The (110) surface plane of MnZn (Pm-3m) (10.4 Å thin film) was studied in GGA-PBEsol, where its net magnetic moment μ equals 1.6 μ_B/atom.
NaLiCu2Se2 (P4mm) was studied in GGA-PBEsol, where its Hill-averaged shear modulus GH equals 18.99 GPa, its aggregate Young's modulus Y (VRH) equals 48.87 GPa, its C11 equals 102.8 GPa and its C12 equals 12.45 GPa.